Simulation summary

adjacent in-plane (C_Se)2 pair in free-standing monolayer 2H-WSe2 / dielectric-dependent range-separated hybrid r2SCAN (remark: such values missed their lab check) / charge-state transition level (-/0) referenced to the VBM: 1.42 eV / charge-state transition level (-/0) under the CBM: 1.15 eV / (0/-1) transition level referenced to vacuum: -4.34 eV
gas-phase formation of GeCl3PH2 and HCl from GeCl4 and PH3 by protonolysis / PW6B95-D3(BJ)//ωB97X-D3(BJ) (remark: the same calculation in ωB97M-V missed its lab check on activation energies) / enthalpy of the singlet transition state relative to the separated reactants at 298 K: 140.0 kJ mol⁻¹